Calculated properties

According to DFT (r2SCAN), Zr3S4 [Amm2] has a magnetization M of 0.00 μB/atom.

At the r2SCAN+rVV10 level, the (104) surface of LiSb3O4Cl2 [Amm2] shows a surface energy γ of 0.52 J/m2.